With HSE06 + transition-state theory with r²SCAN prefactors, we obtain for interstitial H in amorphous In-Ga-Zn oxide (In:Ga:Zn = 5:1:6) (162-atom sample no. 7) (remark: a learned potential made the glass; the activation energy is too high, to judge by measurements) a log10 D_eff [cm²/s] (T = 200 °C, EF = CBM, trapping at q = -1) of -13.1. Calculations on H interstitial defect in a low-density amorphous InGaZnO4 network (5.53 g cm⁻³) (168-atom sample no. 2) with r²SCAN + transition-state theory (remark: a learned potential made the glass; the activation energy is too high, to judge by measurements) yield a log10 of the defect diffusion coefficient in cm²/s for charge state +1 at 100 °C of -18.6. Calculations on interstitial H in amorphous In-Ga-Zn oxide (In:Ga:Zn = 1:4:1) (mean over samples) with DD-PBE0 + transition-state theory with r²SCAN prefactors (remark: a learned potential made the glass; the activation energy is too high, to judge by measurements) yield a log10 D_eff [cm²/s] (T = 100 °C, EF = CBM, trapping at q = -1) of -25.4.